Calculated properties

Cd4Hg6Se4TeS5 (Pm) was studied in Stillinger-Weber (force field), where its bulk elastic modulus equals 58 GPa. Fe5Co4 (I4/mmm) was studied in MACE-MPA-0 (machine-learned potential), where its bulk elastic modulus equals 212 GPa. Within PBEsol, In2BPAs2 (Imm2) is found to have a bulk elastic modulus of 75 GPa. FeCuAl (P4/nmm) was studied in PBEsol, where its bulk elastic modulus equals 150 GPa. Within MACE-MPA-0 (machine-learned potential), CdHgZn2Sn4Sb8 (C2) is found to have a bulk elastic modulus of 39 GPa. Within PBEsol, ZnIn2Se4 (P-42m) is found to have a bulk elastic modulus of 39 GPa. LaBiPbSnO6 (R3) was studied in r2SCAN, where its bulk elastic modulus equals 85 GPa. LaPt2ZnSi (P4/nmm) was studied in PET-MAD-S 1.6 (machine-learned potential), where its bulk elastic modulus equals 120 GPa. WPt5Cu4 (P4/mmm) was studied in PBEsol, where its bulk elastic modulus equals 237 GPa. Within PET-OMAD-S (machine-learned potential), Sc2Pt11AuIn2 (I4/mmm) is found to have a bulk elastic modulus of 186 GPa. Zr4N (Cmce) was studied in PBEsol, where its bulk elastic modulus equals 119 GPa. CsRbK4O2Cl2 (P4/m) was studied in PBEsol, where its bulk elastic modulus equals 20 GPa.